First-principles data

With transition-state theory on ωB97M-V//r2SCAN+rVV10 with a CCSD(T) cluster correction, we obtain for the reaction Si-H* + ZrCl4 → Si-ZrCl3* + HCl (ligand exchange on a hydrogen-ended surface) on Si(100)-(2×1):H, one H per surface dimer atom (A = 1.18 nm² per surface cell) (remark: not checked against measurements; the products lie above the transition state) a lg(k/s⁻¹), adsorbed state → TS, at 300 °C of -1.9 and a lg(k/s⁻¹), adsorbed state → TS, at 400 °C of 0.4.
Calculations on the reaction O-H* + AlEt3 → O-AlEt2* + C2H6 (first ligand exchange) on α-cristobalite SiO2(101) with 4.9 single silanols per nm² (1.63 nm² cell) with transition-state theory on rev-vdW-DF2//r2SCAN+rVV10 (remark: r2SCAN+rVV10 missed its lab check on barriers) yield a lg(k/s⁻¹), adsorbed state → TS, at 100 °C of 7.1, a lg(k/s⁻¹), adsorbed state → TS, at 200 °C of 8.3, a lg(k/s⁻¹), adsorbed state → TS, at 300 °C of 9.1 and a lg(k/s⁻¹), adsorbed state → TS, at 400 °C of 9.6.
Calculations on the reaction SiH3CH3(g) → SiH2CH3* + H* (dissociative adsorption; SiH2CH3 goes to the Si atom and H to the Ge atom) at the two atoms of one dimer (bare Si and bare Ge) on clean Si$_{0.5}$Ge$_{0.5}$(001)-(2×1) at the in-plane lattice constant of Si (−2.0% strain) (A = 2.36 nm² per surface cell) with transition-state theory on rev-vdW-DF2//r2SCAN+rVV10 (remark: r2SCAN+rVV10 missed its lab check on barriers; one random arrangement of the alloy) yield a lg(k/s⁻¹), adsorbed state → TS, at 800 °C of 9.5 and a lg(k/s⁻¹), adsorbed state → TS, at 1000 °C of 9.9.